{"formula": "YTa6O12", "sg": "Imm2", "xc": "r²SCAN", "volume per atom [Å³ per atom]": 12.3}
{"formula": "CaLu3Sc4Ir8", "sg": "Pm-3m", "xc": "r²SCAN", "volume per atom [Å³ per atom]": 17.6}
{"formula": "VCuO₂", "sg": "No. 12", "xc": "HSE", "remark": "with a line 71% as strong at 372 cm⁻¹", "frequency of the highest-intensity Raman-active mode at the HSE06 level [1/cm]": 352}
{"formula": "TiGdO₃", "sg": "No. 62", "xc": "Boltzmann equation in r2SCAN+U", "relative contribution of phonon coherences to the lattice thermal conductivity at 300 K (BTE, r2SCAN+U) [%]": 7.09, "mean fractional phonon linewidth ⟨Γ/ω⟩ at T = 300 K from r²SCAN+U [%]": 1.9}
{"formula": "GdLuO3", "sg": "R-3", "xc": "HSE", "magnetization M [μB per atom]": 0.00}
{"formula": "In2TeO6", "sg": "P312", "xc": "HSE", "magnetization M [μB per atom]": 0.00}
{"formula": "SnPbO₃", "sg": "No. 161", "xc": "r2SCAN+rVV10 with the gap of HSE06, with independent particles", "imaginary part of the film's refractive index at 193 nm": 1.25, "film n at 193 nm": 3.01}
{"formula": "Au", "sg": "No. 220", "xc": "r²SCAN", "calculated band gap [eV]": 0.00, "measured": "Au (Fm-3m): band gap = 0 eV (a metal, no gap)"}